When the reaction Ru(EtCp)(dmpd)* → Ru(CH3C(CH)CHC(CH2)CH3)(EtCp)* + H* on Ru(0001) precovered with 0.6 (EtCp) per nm² (1.59 nm² cell, dmpd: 2,4-dimethylpentadienyl) is calculated with r²SCAN+rVV10//rev-vdW-DF2 (remark: the same calculation in rev-vdW-DF2 missed its lab check on clean surfaces' barriers), the reaction barrier measured from the adsorbed reactant is 0.29 eV and the change in apparent activation energy relative to the clean surface, both measured from the gas phase is 0.30 eV.